First-principles data

ordered Ga0.5Al0.5N (#26), (010) face, t_film = 5.4 Å | DFT-PBEsol | surface formation energy: 1.70 J/m2